Simulation summary

Electron carriers in P-gold(I) bromide was studied in HSE06 + spin-orbit coupling, where its absolute Seebeck coefficient S(T = 300 K) at doping level N = 1e+18 cm⁻³ equals -466 μV/K, its absolute Seebeck coefficient S(T = 300 K) at doping level N = 1e+19 cm⁻³ equals -274 μV/K, its absolute Seebeck coefficient S(T = 300 K) at doping level N = 1e+20 cm⁻³ equals -132 μV/K and its absolute Seebeck coefficient S(T = 300 K) at doping level N = 1e+21 cm⁻³ equals -72 μV/K. Electron carriers in Bi6Ti3TeO18 [No. 1] was studied in r²SCAN + spin-orbit coupling, where its absolute Seebeck coefficient S(T = 300 K) at doping level N = 1e+18 cm⁻³ equals -560 μV/K, its absolute Seebeck coefficient S(T = 300 K) at doping level N = 1e+19 cm⁻³ equals -362 μV/K, its absolute Seebeck coefficient S(T = 300 K) at doping level N = 1e+20 cm⁻³ equals -173 μV/K and its absolute Seebeck coefficient S(T = 300 K) at doping level N = 1e+21 cm⁻³ equals -44 μV/K.